DFT results

We ran r2SCAN on ScCo2Si3 (space group C2/m) and found that its reflectivity at 450 nm is 46 %, its reflectivity at 550 nm is 47 %, its reflectivity at 633 nm is 47 % and its reflectivity at 650 nm is 47 %.